DFT results

[DFT (r2SCAN)] FeIn₂O₄ (I4₁/amd, No. 141), Sb-on-Fe substitution, 1/4 substitution: DOS within ~0.4 eV of EF = 0.212 states/eV per atom, near-EF spin polarization = -70.01 %, total spin moment ms of the cell = 11.81 μ_B, maximum local spin moment = 3.600 μ_B
[DFT (r2SCAN)] V₂Ir₉Cu (P4/mmm, No. 123), neutral vanadium antisite on the Cu site, supercell size: 48 atoms: average outward displacement of the defect's nearest neighbors = -0.021 Å, largest atomic shift in the host crystal = 0.059 Å
[vdW-DF3-opt1] RhCu2In (I-4m2): DOS within ~0.4 eV of EF = 0.382 states/eV per atom
[SOGGA] Hf3ZrNb2V2N8 (P1): volume = 10.6 Å3/atom
[DFT-LDA] RuIr (Cm, No. 8): DOS within ~0.4 eV of EF = 0.953 states/eV per atom
[DFT (r2SCAN)] Ba₃AsPS₈ (P3m1, No. 156): crystal density = 3.737 g/cm³, nearest-neighbor distance averaged over all atoms = 2.335 Å, unit-cell parameter a = 6.730 Å, unit-cell edge length c = 8.770 Å, P–neighbour distance averaged over the 4 closest atoms = 2.036 Å, As–neighbour distance averaged over the 4 closest atoms = 2.149 Å
[DFT (PBEsol)] Hf₃Cu₂Al₇ (C2/m, No. 12): DOS within ~0.4 eV of EF = 0.357 states/eV per atom
[PBEsol+DMFT] Ni₇Sn (Fm3̄m, No. 225): largest local d moment surviving at long times in the paramagnet = 0.302 μ_B, maximum short-time (τ = 0) d-shell moment = 1.052 μ_B